{"formula": "TaRuN", "sg": "P4/nmm", "case": "(100) surface, 7.6 Å film", "xc": "DFT-PBE", "surface energy γ [J m⁻²]": 2.50}
{"formula": "(0 0 1)-oriented NaSi2 surface", "sg": "P4_132", "case": "8.0 Å slab", "xc": "PET-OMat-S+D3(BJ) (machine-learned potential)", "surface energy γ [J m⁻²]": 0.63}
{"formula": "(1 1 0)-oriented B2 CoFe surface", "case": "9.9 Å slab", "xc": "DFT-PBE", "remark": "doubtful: it includes the strain energy of another functional's geometry", "surface energy γ [J m⁻²]": 2.26}
{"formula": "Cd3Se2S", "sg": "Cmc21", "case": "(010) surface, 11.0 Å film", "xc": "DFT-r2SCAN", "surface energy γ [J m⁻²]": 0.35}
{"formula": "(11-20)-oriented TaNbC2 surface", "sg": "P-6m2", "case": "6.1 Å slab", "xc": "DFT-PBEsol", "surface energy γ [J m⁻²]": 2.77}
{"formula": "NiZnSn2", "sg": "P-3m1", "case": "(10-10) surface, 7.3 Å film", "xc": "DFT-PBE", "surface energy γ [J m⁻²]": 0.77}
{"formula": "(1 0 0)-oriented C54 titanium disilicide surface", "case": "9.5 Å slab", "xc": "vdW-DF-C09", "remark": "doubtful: it includes the strain energy of another functional's geometry", "surface energy γ [J m⁻²]": 2.61}
{"formula": "(0 0 1)-oriented WMoSi4 surface", "sg": "I4_1/amd", "case": "11.7 Å slab", "xc": "MACE-MPA-0 (machine-learned potential)", "surface energy γ [J m⁻²]": 2.25}
{"formula": "PdNiSi2", "sg": "Pmc21", "case": "(010) surface, 11.7 Å film", "xc": "DFT-PBE", "remark": "doubtful: it includes the strain energy of another functional's geometry", "surface energy γ [J m⁻²]": 1.70}
{"formula": "PbSnSeTe", "sg": "R3m", "case": "(11-20) surface, 4.4 Å film", "xc": "CHGNet 0.3.0 (machine-learned potential)", "surface energy γ [J m⁻²]": 0.11}
{"formula": "(11-20)-oriented WZ indium monoarsenide surface", "case": "4.4 Å slab", "xc": "MACE-MPA-0+D3(BJ) (machine-learned potential)", "surface energy γ [J m⁻²]": 0.58, "experiment": "InAs (F-43m): surface energy 0.43 J/m² (single crystal, (110) face, indentation)"}
{"formula": "Ni2GeSi", "sg": "Pmn21", "case": "(100) surface, 5.1 Å film", "xc": "DFT-PBEsol", "remark": "doubtful: it includes the strain energy of another functional's geometry", "surface energy γ [J m⁻²]": 1.83}
{"formula": "(0 1 0)-oriented RbKCu2O4 surface", "sg": "Amm2", "case": "11.7 Å slab", "xc": "PW91", "remark": "doubtful: it includes the strain energy of another functional's geometry", "surface energy γ [J m⁻²]": 0.30}
{"formula": "(11-20)-oriented elemental bismuth-I surface", "case": "13.7 Å slab", "xc": "DFT-PBEsol", "remark": "doubtful: it includes the strain energy of another functional's geometry", "surface energy γ [J m⁻²]": 0.48, "experiment": "Bi (phase not stated): mean surface energy 0.55 J/m² (523 K, approximate value)"}
{"formula": "α-MoB2", "sg": "P6/mmm", "case": "(11-20) surface, 10.6 Å film", "xc": "DFT-r2SCAN", "surface energy γ [J m⁻²]": 2.18}
{"formula": "(1 0 0)-oriented theta-aluminum(III) oxide surface", "case": "22.9 Å slab", "xc": "DFT (LDA)", "remark": "doubtful: it includes the strain energy of another functional's geometry", "surface energy γ [J m⁻²]": 0.94, "experiment": "Al2O3 (phase not stated): mean surface energy 0.905 J/m² (face)"}